## tetragonal CrTiCN [P4/mmm]
DFT (PBE) results
remark: not the ground state
bulk modulus K: 242 GPa